crystal	space group	system	functional	remark	result
Y₃Al₂InN₆	P31m	-	mBJ	-	theoretical largest gap near EF 2.279 eV; theoretical energy of the lowest unoccupied state relative to the highest occupied state 2.279 eV
TaNbN₂	P6̄m2	-	PET-OMAD-S (machine-learned potential)	-	bulk modulus 305 GPa
Pt₄Si₃Ge	Pm	-	PBE	-	mean atomic volume 15.8 A^3/atom
SnGe₂Te₃	Cm	(010) face, slab thickness = 6.4 Å	HSE06@PBE	-	electron affinity χ 3.92 eV
SnSiO₄	Pmn2₁	(100) face, slab thickness = 5.9 Å	LDA	-	electron affinity χ 6.39 eV
NbMoSSe₃	P3m1	neutral molybdenum-on-niobium antisite defect (Mo_Nb), periodic cell with 24 atoms	GFN1-xTB (tight binding)	doubtful: it relaxed to a cell whose proportions differ from the given one's by over 8%	electronic DOS in a window of about ±0.4 eV centered on the Fermi energy 0.405 states/eV per atom
RuRh	P-6m2	(11-20) surface, 6.7 Å film	RPBE	-	electronic DOS in a window of about ±0.2 eV centered on the Fermi energy 1.498 states/eV per atom
Cd₂SSe	Pmn2₁	(100) face, slab thickness = 8.4 Å	rVV10	-	theoretical smallest direct gap 1.358 eV
MnIn2O4	Fd-3m	neutral Mn-on-In antisite, 28-atom cell	MS2	-	M_tot per cell 3.973 μ_B; largest local magnetic moment (spin contribution) 4.489 μ_B
Mn₂CoNi	P4/mmm	(110) face, slab thickness = 6.1 Å	BLYP	-	electron work function 4.11 eV
Ge₂SiC	P4̄m2	substitutional aluminum impurity at the silicon site (Al_Si), on 1 of 8 sublattice sites	rev-vdW-DF2	doubtful: it includes the strain energy of another functional's geometry	substitution energy E_sub 0.62 eV
PdNi₂	P3̄m1	(101̄0) face, slab thickness = 9.1 Å	r2SCAN	-	net magnetic moment μ 0.63 Bohr magnetons per atom